{"compound": "AgCuBa4Si6", "space_group": "Fmm2", "method": "SevenNet-0 (machine-learned potential)", "bulk modulus K [GPa]": 48}
{"compound": "Mo5Ti3", "space_group": "P4/mmm", "method": "DFT (r2SCAN)", "average volume per atom [Å3/atom]": 15.7}